DFT results

LDA gives a sheet of CdCl2-type NiCl2 in R-3m (4 layers) a largest spin moment on one atom of 1.416 μB.